Calculated properties

the gas-phase oxidative addition Ir(acac)(CO) + CH4 → IrH(acac)(CH3)(CO), acac: acetylacetonate; PW6B95-D3(BJ)//ωB97X-D3(BJ) (remark: the same calculation in ωB97M-V missed its lab check on activation energies); enthalpy of the singlet transition state for step 2 of 2 relative to the separated reactants at 298 K -76.9 kJ mol⁻¹